Calculated properties

| formula | symmetry | system | method | remark | result |
|---|---|---|---|---|---|
| Cs2Cu2TiSe4 | P42/mcm | - | TASK | - | computed band gap 1.96 eV |
| monoclinic CsAgZnTiS₄ | P2 | - | HSEsol | - | formation energy -1.13 eV per atom |
| monoclinic LaNdRhIrO₆ | P2₁ | - | DFT-HSE06 | 4f levels left out | computed least direct gap 2.18 eV |
| SnICl | Pnma | - | rev-vdW-DF2 | - | formation energy -0.87 eV per atom |
| LuYNiRh | F-43m | - | DFT-r2SCAN | - | net magnetic moment 0.00 μB per atom |
| rhombohedral TiSn₂GeO₆ | R3m | - | DD-r2SCANH with spin-orbit coupling | - | computed band gap 2.11 eV |
| orthorhombic Bi₂MgO₆ | Pbcn | temperature: 300, grain: 50 | Boltzmann equation in r2SCAN | - | mean lattice thermal conductivity at 300 K by the Boltzmann equation in r2SCAN 10.04 W/(m K); lattice thermal conductivity in its worst direction at 300 K by the Boltzmann equation in r2SCAN 7.38 W/(m K); ratio of the best direction's lattice thermal conductivity to the worst's at 300 K by the Boltzmann equation in r2SCAN 1.60; mean width of the phonons, as a share of their frequency, at 300 K by the Boltzmann equation in r2SCAN 1.25 %; share of the lattice thermal conductivity that is tunnelling between modes at 300 K by the Boltzmann equation in r2SCAN 3.56 %; mean lattice thermal conductivity in r2SCAN at 300 K in grains of 50 nm 4.2 W/(m K) |
| monoclinic CsRbAgIn₃Te₆ | C2/c | - | DFT-r2SCAN | - | formation energy -0.74 eV per atom |
| ZrTaB4 | Immm | - | the Boltzmann equation for a metal (r2SCAN, scaled by Ziman's formula, with PBEsol's spin-orbit correction) | - | phonon-limited resistivity at 77 K by Ziman's formula in r2SCAN, with any correction for spin-orbit coupling 0.72 μΩ cm |
| orthorhombic VMn₂Co₃Ge₃ | Amm2 | - | DFT-r2SCAN | - | bulk modulus 147 GPa |
| hexagonal YTh₂H₆ | P-62m | - | DFT-r2SCAN | - | density 8.47 g/cm³; energy above competing phases 214 meV/atom; cohesive energy 3.77 eV/atom; states at Fermi level 0.39 per eV per atom |
| tetragonal Co₈Sn | I4/mmm | - | DFT-r2SCAN | - | shear modulus 84 GPa; Young's modulus 219 GPa |
| orthorhombic RuRh₃In₄ | Cmmm | - | r2SCAN+rVV10 | - | volume 16.2 Å³ per atom |
| tetragonal Ag₂HgSiS₄ | I-4 | - | r2SCAN+rVV10 | - | computed band gap 1.18 eV |
| hexagonal MoGaAl₄ | P6₃22 | spin-orbit: if heavy | DFT-r2SCAN | - | resistivity at 300 K of a square wire 8 nm wide in r2SCAN, with any correction for spin-orbit coupling 33.8 μΩ cm |
| orthorhombic InS | Pbca | - | DFT-r2SCAN | - | net magnetic moment 0.00 μB per atom |